compound	space group	case	method	result
LaIr2GaSi	I4mm	-	r2SCAN meta-GGA	reflectance dip wavelength 480 nm; minimum reflectance of the dip 41 %
HgCr2(P2O7)2	P-1	-	r2SCAN+U shifted to the HSE06 gap	direct absorption edge (α = 1 μm⁻¹) 3.88 eV; calculated absorption onset relative to the band gap 0.60 eV; direct absorption edge (α = 10 μm⁻¹) 5.80 eV; direct-transition absorption coefficient α(589 nm) 0.00 per μm; ideal solar cell efficiency for a 0.5 μm thick absorber with direct absorption only 0.4 %
MgHfZn2	P4/mmm	-	r2SCAN meta-GGA	lightness (L*) 75; CIE a* 2; CIELAB yellow-blue coordinate b* -3; C* value in CIELAB color space 3
C12H14O2S	P-1	-	r2SCAN+rVV10	elastic modulus c11 20.7 GPa; elastic modulus c12 9.2 GPa; elastic modulus c13 5.1 GPa; elastic modulus c22 28.1 GPa; elastic modulus c23 7.9 GPa; elastic modulus c33 26.3 GPa
Co2NiPt	Pmma	-	r2SCAN meta-GGA	formation energy per atom -0.07 eV atom⁻¹
Na3Cu2O4	P21/c	-	r2SCAN meta-GGA	ΔE to next VB (same spin) 0.00 eV
YAu2Al4	Pnma	-	r2SCAN meta-GGA	Y 4d PDOS per atom integrated over occupied states 2.4; centroid of the occupied Y 4d PDOS (E_F = 0) -2.66 eV; Au 5d PDOS per atom integrated over occupied states 9.5; centroid of the occupied Au 5d PDOS (E_F = 0) -6.22 eV; Al 3p PDOS per atom integrated over occupied states 2.3; centroid of the occupied Al 3p PDOS (E_F = 0) -3.74 eV
Ca2InSbP	P21/m	121Sb Mössbauer spectrum	r2SCAN+rVV10	Sb isomer shift δ (vs. InSb) -0.82 mm/s; Sb quadrupole coupling constant 13.08 mm/s; V_zz(Sb) -29.8 ×10²¹ V/m²; Sb quadrupolar asymmetry parameter η_Q 0.54
C9H10ClNO3	Cc	-	r2SCAN+rVV10 shifted to the HSE06 gap	direct absorption edge (α = 1 μm⁻¹) 5.09 eV; calculated absorption onset relative to the band gap 0.09 eV; direct absorption edge (α = 10 μm⁻¹) 5.14 eV; direct-transition absorption coefficient α(589 nm) 0.00 per μm; ideal solar cell efficiency for a 0.5 μm thick absorber with direct absorption only 0.0 %
Rb3Na(CO3)2	P-3m1	-	r2SCAN meta-GGA	average Bader volume per Rb atom 25.6 Å^3; average Bader volume per Na atom 9.0 Å^3; average Bader volume per C atom 3.4 Å^3; average Bader volume per O atom 17.2 Å^3
Rb3SrCd2Br9	P-3m1	-	r2SCAN+rVV10	Rb 4p PDOS per atom integrated over occupied states 6.0; barycentre of the filled part of the Rb 4p band referenced to the valence band edge E_v -9.47 eV; Cd 4d PDOS per atom integrated over occupied states 10; barycentre of the filled part of the Cd 4d band referenced to the valence band edge E_v -7.07 eV; Br 4p PDOS per atom integrated over occupied states 5.7; barycentre of the filled part of the Br 4p band referenced to the valence band edge E_v -1.08 eV
Ti6C2O3N	C2/m	-	r2SCAN meta-GGA	modulus of rigidity 145 GPa; Young's modulus 362 GPa; Poisson's ratio σ 0.25; crystal density 5.23 g/cm^3; hydrostatic bulk modulus 243 GPa; universal anisotropy index (5G_V/G_R + K_V/K_R − 6) 0.05
Mg4Rh3Pd	I4/mmm	-	r2SCAN meta-GGA	V_zz(Mg) -0.20 ×10²¹ V/m²; Mg quadrupolar asymmetry parameter η_Q 0.93; absolute value of the nuclear quadrupole coupling constant of magnesium 0.954 MHz; highest zero-field quadrupole resonance frequency of the Mg nuclei 0.255 MHz; V_zz(Pd) 0.67 ×10²¹ V/m²; Pd quadrupolar asymmetry parameter η_Q 0.00
BaYMn2O5	P4/mmm	-	r2SCAN+U	imaginary part of the interband dielectric function at 0.5 eV 0.00; imaginary part of the interband dielectric function at 0.75 eV 0.00; imaginary part of the interband dielectric function at 1 eV 0.00; imaginary part of the interband dielectric function at 1.25 eV 0.03; imaginary part of the interband dielectric function at 1.5 eV 0.22; imaginary part of the interband dielectric function at 2 eV 0.06
Cd5Te4S	R3m	-	r2SCAN+rVV10 shifted to the HSE06 gap	calculated absorption onset relative to the band gap 0.08 eV; direct absorption edge (α = 10 μm⁻¹) 2.96 eV; direct-transition absorption coefficient α(589 nm) 3.4 per μm; ideal solar cell efficiency for a 0.5 μm thick absorber with direct absorption only 29.0 %
Ca5YMg4	Pmmm	-	r2SCAN meta-GGA	elastic modulus c11 40.2 GPa; elastic modulus c12 20.9 GPa; elastic modulus c13 19.9 GPa; elastic modulus c22 34.4 GPa; elastic modulus c23 24.6 GPa; elastic modulus c33 34.3 GPa
Mg2MnSc2S6	C2/m	-	r2SCAN meta-GGA	hull distance 30 meV per atom; atomisation energy per atom 4.74 eV atom⁻¹; crystal density 3.00 g/cm^3
KTlBi	C2/m	-	r2SCAN+rVV10	mean atomic volume 35.4 Å^3/atom
Au2ReCl8	P-1	-	r2SCAN+rVV10	formation energy per atom -0.58 eV atom⁻¹
K2Tl3InBr6	C2/m	-	r2SCAN+rVV10	average K Bader charge 0.84 e; average Tl Bader charge 0.67 e; average In Bader charge 0.72 e; average Br Bader charge -0.73 e
La9InGe3S21	R3	-	r2SCAN meta-GGA	density of states effective mass for electrons 1.8 m₀; conduction band effective density of states N_c at 300 K 6e+19 cm⁻³; energy of the next conduction band above the lowest one 0.09 eV; effective mass (holes) 5.3 m₀; hole DOS effective mass 6.0 m₀; effective DOS N_v (T = 300 K) 3.7e+20 cm⁻³
C2H5KN3O4PS	P-1	-	r2SCAN+rVV10	effective mass of electrons at an angle of 12° to the crystallographic b axis 2.1 m₀; effective electron mass at 13° to the [1−11] direction 11 m₀; electron mass in a direction 25° away from the perpendicular to the b–c plane 16 m₀
Sr2ScBi2	Ibam	-	r2SCAN+rVV10	magnitude of the Sc spin magnetic moment with spin-orbit coupling 0.59 μ_B
LaAt2Br	Cmcm	-	r2SCAN+rVV10	average Bader volume per La atom 22.8 Å^3; average Bader volume per At atom 48.1 Å^3; average Bader volume per Br atom 38.2 Å^3